We ran HSE06-D3(BJ)//r2SCAN+rVV10 on the ligand transfer F* + SiFCl3 → Cl* + SiF2Cl2, which hands Cl to a top Hf atom (originally bonded to 5 F and 3 O) on fluorinated (1̄11) facet of m-HfO₂ carrying 18.3 F per square nanometre (1.31 nm² cell) (remark: r2SCAN+rVV10 missed its lab check on barriers; other bonds change too; the barrier may be largely the molecule's release from another site; the product has a lower form; the starting site has a lower form; the surface is metastable, as it has a lower form) and found that its overall barrier including desorption (largest rise from any state to a later one) is 1.29 eV.
When the etch step *OH + *OH → *O + H2O(g) (H2O forming from OH and a neighbouring OH; once the site has reacted with 2 HF) on unpassivated surface of amorphous Al₂O₃ (at a site with one O that starts bonded to H at 0.97, Al at 1.86 and Al at 1.87 Å, whose 0.97 Å bond breaks, 1.11 nm² cell) is calculated with r2SCAN+rVV10 (remark: not checked against measurements; a higher saddle may lie on the way; includes a rearrangement after desorption; one patch of a glass that a learned potential made; the initial surface may have a lower form), the overall energy barrier (largest increase from any state to a subsequent one, including desorption) is 1.77 eV.
We ran BEEF-vdW on rescaled rev-vdW-DF2 geometries on inward diffusion of H at the Ru(10-11) surface (the most weakly bound atom of an adsorbed layer of 15.1 H atoms/nm² (10 per cell), with the others left on the surface, from its most stable site on the surface to that up to 2.15 Å deep) (remark: not checked against measurements; the saddle leads to a state with another adatom moved) and found that its overall energy barrier without zero-point correction is 1.21 eV.
When outward diffusion of F at the W(110) surface (the most weakly bound atom of an adsorbed layer of 10.5 F atoms/nm² (6 per cell), with the others left on the surface, from its most stable site up to 2.15 Å deep to that on the surface) is calculated with BEEF-vdW on rescaled rev-vdW-DF2 geometries (remark: not checked against measurements; the saddle leads to a state with another adatom moved), the overall energy barrier without zero-point correction is 0.10 eV.
When inward migration of atomic hydrogen at the (100) surface of rhodium (the most weakly bound atom of an adsorbed layer of 15.5 H atoms/nm² (9 per cell), with the others left on the surface, from its most stable site up to 2.15 Å deep to that 2.15 to 4.3 Å deep) is calculated with r2SCAN+rVV10 on rescaled rev-vdW-DF2 geometries (remark: not checked against measurements), the overall energy barrier without zero-point correction is 0.37 eV.